compound & space group & system & theory & remark & result \\
\hline
aqueous reaction between the F⁻ anion and Si(OH)$_3$-CH$_2$SiH$_3$ (a cluster analogue of SiC or SiCO) that breaks the Si–C linkage & - & 3 further explicit waters, etchant at 1 mol/L, associative path & LC-ωPBE-D3(BJ)/SMD//B3LYP-D4 & this method missed its lab check; the change with temperature is unreliable & log10(k$_{Eyring}$/s⁻¹) per bond at 80 °C with 1 mol/L etchant -11.9 \\
cubic SrTiO3 & Pm-3m & Cr on Ti's site & hybrid DFT (HSE06) & less sure for a partly filled d or f shell; the host's gap is unsure; this method missed its lab check & charge-state transition level (2+/+) referenced to the VBM 0.48 eV; charge-state transition level (2+/+) under the CBM 2.85 eV; charge-state transition level (+/0) referenced to the VBM 0.85 eV; charge-state transition level (+/0) under the CBM 2.48 eV; charge-state transition level (0/-) referenced to the VBM 1.19 eV; charge-state transition level (0/-) under the CBM 2.15 eV \\
sinoite (Si$_2$N$_2$O) & - & oxygen-vacancy pair ($\mathrm{O_{N}}$–$\mathrm{V_{N}}$), charge +1, spin 1/2, about C1 symmetry, nucleus: O with 2 Si at 1.62 to 1.65 Å, 3.94 Å from the atom with the most spin & PBEsol on HSE06 geometries & this charge is never the stable one & a$_{iso}$(¹⁷O) -29.6 MHz; anisotropic part b of the ¹⁷O hyperfine interaction (A∥ = a$_{iso}$ + 2b) -2.83 MHz; nuclear quadrupole coupling constant of ¹⁷O -5.24 MHz; integrated spin magnetization in the atom's Voronoi volume 0.021 electrons \\
alpha-quartz SiO$_2$ & - & zirconium-vacancy pair ($\mathrm{Zr_{Si}}$–$\mathrm{V_{O}}$), charge -1, spin 1/2, about C1 symmetry, nucleus: O with 2 Si at 1.60 to 1.68 Å, 3.91 Å from the atom with the most spin & hybrid DFT (HSE06) & - & smallest-magnitude principal value of the ¹⁷O hyperfine tensor -3.23 MHz; ¹⁷O principal hyperfine coupling constant (middle by magnitude) -3.88 MHz; principal component of A(¹⁷O) with the largest absolute value -9.28 MHz; core spin-polarisation contribution to A$_{iso}$(¹⁷O) 1.06 MHz \\
[Fe(C$_2$O$_4$)(H$_2$O)$_4$]⁺ cation in water & - & octahedral, sextet, ligand bound by 2 carboxyl O; ligand, in any protonation state: oxalate & ωB97M-V/SMD//B3LYP-D4 with no outer waters & - & smallest Wiberg index between iron and a coordinated carboxyl oxygen 0.37; largest Wiberg bond index between Fe and a carboxyl O of the ligand 0.40; smallest WBI between Fe and a coordinated water molecule 0.21; max Wiberg BO for Fe–aqua bonds 0.23 \\
aqueous conversion of [Co(C2H4NO2)(H2O)4]⁺ (octahedral, quartet, ligand bound by 1 O on N and 1 carbonyl O, protonated at amide N) to [Co(C2H4NO2)(H2O)5]⁺ (octahedral, quartet, ligand bound by 1 O on N, protonated at amide N) & - & balanced by liquid water; ligand, in any protonation state: acetohydroxamate & ωB97M-V/SMD//B3LYP-D4 with no outer waters & not checked against measurements & standard Gibbs free energy change at 25 °C 27.1 kJ mol⁻¹ \\
C16 CuAl$_2$ & - & - & DFT (r2SCAN) & not checked against measurements & G/A (ballistic) across (001) 1.10 ×10¹⁵ S/m²; G/A (ballistic) across (100) 0.932 ×10¹⁵ S/m²; G/A (ballistic) across (110) 0.895 ×10¹⁵ S/m²; G/A (ballistic) across (101) 0.978 ×10¹⁵ S/m²; G/A (ballistic) across (111) 0.971 ×10¹⁵ S/m²; direction-averaged specific Sharvin conductance 0.960 ×10¹⁵ S/m² \\
the gas-phase dissociation GaCl2(OCH2CF3) → GaCl(OCH2CF3) + Cl & - & - & PBE0-D3(BJ)//ωB97X-D3(BJ) & not checked against measurements & BDE(0 K) 4.13 eV \\
Ge in place of one Si atom 2.7 Å below the Si-terminated hexagonal MoSi2(10-11) surface & - & - & rev-vdW-DF2 & - & vertical offset of Ge above the highest atoms of the clean substrate -2.70 angstrom; off-center displacement of Ge 0.03 angstrom; nearest-neighbor Ge–Mo distance 2.55 angstrom; nearest-neighbor Ge–Si distance 2.61 angstrom; QTAIM charge of Ge -0.20 e; max. host atom displacement 0.10 angstrom \\
CsCl-type RuSi(110)–rock-salt TiN(111)–CsCl-type RuSi(110) trilayer with 7 atomic planes of N-terminated TiN & - & listed from the bottom up, matched at 7:11:7 surface cells, strained by up to 2.6%, each crystal's close-packed rows turned from the last one's by 17° then 17° & LAK + Landauer transport & the same calculation in r2SCAN missed its lab check on sharp joins of pure metals; an idealized interface & ASR (area-specific resistance) 8.43 fΩ m²; average electron reflection coefficient 77.6 %; Landauer conductance per unit area 0.09202 ×10¹⁵ S/m² \\
the coincidence interface of tetragonal MoSi2(110) with Ti(0001) & - & matched at 4:9 surface cells, rotated by 0.1°, Ti strained by 2.8% and 2.5% & DFT (r2SCAN) & this method missed its lab check; an idealized interface & work of adhesion, W$_{ad}$ 3.98 J m⁻² \\
benzene adsorbed on bare Rh(111) & - & coverage 1.01 per nm², intact & rev-vdW-DF2 & - & min. d(C–Rh), adsorbate C to surface Rh 2.18 angstrom \\
reaction Ni(CH3CH(CH2)NC(CH3)NCH(CH3)CH3)(iPr-amd)* → Ni(iPr-amd)* + CH3CH(CH2)NC(CH3)NCH(CH3)CH3* on Al/Ni-terminated NiAl(110) & - & iPr-amd: N,N'-diisopropylacetamidinate & r2SCAN+rVV10//rev-vdW-DF2 & this method puts whole depositions too far uphill & ΔE$_r$ (each adsorbed species calculated separately) -0.15 eV \\
C14 Laves phase KPb$_2$ & - & r2SCAN structure & LAK & - & ρ₀λ product along a (constant mean free path approximation) 21.6 ×10⁻¹⁶ Ω m²; ρ₀λ product along c (constant mean free path approximation) 22.9 ×10⁻¹⁶ Ω m²; resistivity-mean free path product ρλ in the constant-λ approximation (from the orientationally averaged conductivity) 22.0 ×10⁻¹⁶ Ω m² \\
hexagonal GaN & - & copper at the gallium position ($\mathrm{Cu_{Ga}}$), charge +1, spin 3/2, about C3v symmetry, nucleus: Cu with 4 N at 1.96 Å, part of the defect and with the most spin & PBEsol on HSE06 geometries & transition-metal guests' couplings missed their lab check; much of the isotropic part may be the PAW potential's error; the orbital term is left out, and may be large & Fermi contact contribution to the ⁶³Cu hyperfine coupling -115 MHz \\
perovskite SrSnO3 & - & stress-free, space group Pnma, pseudocubic axes a ≤ b ≤ c & r2SCAN+rVV10 & not checked against measurements; from finite fields, so perhaps 2-3% low & high-frequency dielectric constant along a 3.98; optical dielectric constant along the b axis 3.95; c-axis electronic dielectric constant 3.95 \\
a-InGaZnO$_4$ with OH coverage of 6.9 nm⁻² & - & O atom (bonded to O, and to O of the surface) of intact adsorbed O3, coverage 0.86 per nm² & r2SCAN ΔSCF on r2SCAN+rVV10 geometries & not checked against measurements; one small patch, and a learned potential made the glass; the surface is metastable, as it has a lower form; a bond of the surface opens & O 1s BE shift due to initial-state effects (reference: O attached to one O in an isolated O$_3$ molecule) 0.05 eV \\
gaseous AlMe(O2CH)⁺ & - & singlet, cation of: (formato)(methyl)aluminium & ωB97X-D3(BJ) & - & vibrational zero-point energy 1.659 eV \\
GaN (P63mc) with Mg on 1.39% of the Ga sites (6.1×10²⁰ cm⁻³) & - & periodic array of neutral dopants, at the undoped r2SCAN lattice, no spin-orbit coupling & TASK on r2SCAN geometries & not checked against measurements & hole–dopant scattering potential (rms matrix element × cell volume) for states 0.40 Å⁻¹ apart and 0.08 eV from the band edge 46 eV Å³ \\
gas-phase WOF$_2$ fragmenting into WOF and atomic fluorine & - & - & ωB97M-V//ωB97X-D3(BJ) & not checked against measurements & BDE(0 K) 6.20 eV \\
gas-phase reaction TaCpCl4 → TaCl4 + Cp & - & - & r2SCAN-D4//PBE0-D3(BJ) & not checked against measurements & bond dissociation enthalpy at 298 K 258.9 kJ mol⁻¹ \\
gas-phase ion-pair formation e⁻ + Zn(tBu) → Zn⁺ + tBu⁻ + e⁻ & - & - & ωB97M-V//ωB97X-D3(BJ) & not checked against measurements & reaction threshold energy from thermochemistry at 0 K 9.77 eV \\
pair of neutral Mg and Pd atoms in vacuum & - & lowest electronic state found, relative to the separate atoms & scalar-relativistic Hartree-Fock & not checked against measurements & interaction energy at a separation of 0.5 Å 1065.6 eV; interaction energy at a separation of 0.6 Å 605.4 eV; interaction energy at a separation of 0.7 Å 364.4 eV; interaction energy at a separation of 0.8 Å 228.9 eV; interaction energy at a separation of 0.9 Å 147.2 eV; interaction energy at a separation of 1 Å 94.83 eV \\
amorphous mixed oxide of indium, gallium and zinc in the atomic proportions 5:1:3 & - & O atom (bonded to 2 In and 2 Zn; 3.19 Å from the defect) at an O vacancy holding two H (charge 0; as two H on metals; the missing O was bonded to 3 In and 1 Ga; nearest metals Ga at 1.9 Å, In at 2.3 Å, In at 2.3 Å, In at 2.4 Å and In at 3.5 Å) & LAK on r2SCAN geometries & such values missed their lab check; a learned potential made the glass & ¹⁷O QCC (C_Q) -2.82 MHz \\